At the r2SCAN meta-GGA level, InAg5Sr (space group #119) shows an Ag 4d electron count per atom (filled states) of 9.9, a mean energy of the filled silver 4d states measured from the Fermi level of -4.98 eV, an In 5s electron count per atom (filled states) of 1.4, a mean energy of the filled indium 5s states measured from the Fermi level of -5.98 eV, an In 5p electron count per atom (filled states) of 2.8 and a mean energy of the filled indium 5p states measured from the Fermi level of -2.93 eV.
According to r2SCAN meta-GGA, GaPt3Pd2 (space group #12) has a Pd 4d electron count per atom (filled states) of 9.3, a mean energy of the filled palladium 4d states measured from the Fermi level of -2.60 eV, a Pt 5d electron count per atom (filled states) of 9.0, a mean energy of the filled platinum 5d states measured from the Fermi level of -3.37 eV, a Ga 4s electron count per atom (filled states) of 1.1 and a mean energy of the filled gallium 4s states measured from the Fermi level of -7.73 eV.
According to r²SCAN+rVV10, TiCu3NaTe4 (space group #215) has a Te 5p electron count per atom (filled states) of 4.7 and an occupied Te 5p band centre relative to the VBM of -2.89 eV.
According to r2SCAN meta-GGA, SnGa3In4 (space group #7) has an In 5s electron count per atom (filled states) of 1.3, a mean energy of the filled indium 5s states measured from the Fermi level of -4.66 eV, an In 5p electron count per atom (filled states) of 1.6, a mean energy of the filled indium 5p states measured from the Fermi level of -3.74 eV, a Ga 4s electron count per atom (filled states) of 1.2 and a mean energy of the filled gallium 4s states measured from the Fermi level of -5.84 eV.
According to r²SCAN+rVV10, EuN2H6Cl2 (space group #12) has a H 1s electron count per atom (filled states) of 0.5, an occupied H 1s band centre relative to the VBM of -9.89 eV, a Cl 3p electron count per atom (filled states) of 5.5 and an occupied Cl 3p band centre relative to the VBM of -5.51 eV.
According to r2SCAN meta-GGA, RhErSi (space group #62) has an Er 5d electron count per atom (filled states) of 2.2, a mean energy of the filled erbium 5d states measured from the Fermi level of -2.76 eV, a Rh 4d electron count per atom (filled states) of 8.3, a mean energy of the filled rhodium 4d states measured from the Fermi level of -3.05 eV, a Si 3p electron count per atom (filled states) of 2.9 and a mean energy of the filled silicon 3p states measured from the Fermi level of -3.32 eV.
At the r2SCAN meta-GGA level, gruzdevite (Hg3Cu6Sb4S12) shows a Sb 5p electron count per atom (filled states) of 2.6, a S 3p electron count per atom (filled states) of 4.8 and an occupied S 3p band centre relative to the VBM of -4.10 eV.
According to r²SCAN+rVV10, As2Cl4F6 (space group #85) has an As 4s electron count per atom (filled states) of 0.9, an occupied As 4s band centre relative to the VBM of -11.03 eV, an As 4p electron count per atom (filled states) of 1.2, an occupied As 4p band centre relative to the VBM of -4.35 eV, a Cl 3p electron count per atom (filled states) of 5.0 and an occupied Cl 3p band centre relative to the VBM of -1.40 eV.
According to r2SCAN meta-GGA, In3TiZr2 (space group #65) has an In 5p electron count per atom (filled states) of 2.3 and a mean energy of the filled indium 5p states measured from the Fermi level of -2.94 eV.
At the r²SCAN+rVV10 level, Tl2KCsBr4 (space group #10) shows a Tl 6p electron count per atom (filled states) of 0.8, a Br 4p electron count per atom (filled states) of 5.6 and an occupied Br 4p band centre relative to the VBM of -1.49 eV.
According to r²SCAN+rVV10, LaCsSiS4 (space group #11) has a S 3p electron count per atom (filled states) of 4.8 and an occupied S 3p band centre relative to the VBM of -1.70 eV.
According to r²SCAN+U, Np2ClF6 (space group #71) has a Np 6d electron count per atom (filled states) of 1.1, a mean energy of the filled neptunium 6d states measured from the Fermi level of -5.83 eV, a Np 5f electron count per atom (filled states) of 3.8, a mean energy of the filled neptunium 5f states measured from the Fermi level of -1.25 eV, a Cl 3p electron count per atom (filled states) of 5.3 and a mean energy of the filled chlorine 3p states measured from the Fermi level of -2.73 eV.
According to r2SCAN meta-GGA, CdSnP14 (space group Pnma) has a Cd 4d electron count per atom (filled states) of 10, an occupied Cd 4d band centre relative to the VBM of -8.58 eV, a Sn 5s electron count per atom (filled states) of 1.8, an occupied Sn 5s band centre relative to the VBM of -5.39 eV, a Sn 5p electron count per atom (filled states) of 2.0 and an occupied Sn 5p band centre relative to the VBM of -2.79 eV.
At the r2SCAN meta-GGA level, In2Pd8As (space group #123) shows a Pd 4d electron count per atom (filled states) of 9.3, a mean energy of the filled palladium 4d states measured from the Fermi level of -2.74 eV, an In 5s electron count per atom (filled states) of 1.1, a mean energy of the filled indium 5s states measured from the Fermi level of -5.99 eV, an In 5p electron count per atom (filled states) of 1.9 and a mean energy of the filled indium 5p states measured from the Fermi level of -3.63 eV.
According to r2SCAN meta-GGA, CuIrNiBa (space group #160) has a Ba 5p electron count per atom (filled states) of 6.0, a mean energy of the filled barium 5p states measured from the Fermi level of -13.60 eV, a Ni 3d electron count per atom (filled states) of 8.9, a mean energy of the filled nickel 3d states measured from the Fermi level of -1.77 eV, an Ir 5d electron count per atom (filled states) of 8.4 and a mean energy of the filled iridium 5d states measured from the Fermi level of -2.42 eV.
At the r2SCAN meta-GGA level, ZrPtSi3 (space group P2/m) shows a Zr 4d electron count per atom (filled states) of 3.2, a mean energy of the filled zirconium 4d states measured from the Fermi level of -2.74 eV, a Pt 5d electron count per atom (filled states) of 8.9, a mean energy of the filled platinum 5d states measured from the Fermi level of -5.46 eV, a Si 3p electron count per atom (filled states) of 2.9 and a mean energy of the filled silicon 3p states measured from the Fermi level of -4.76 eV.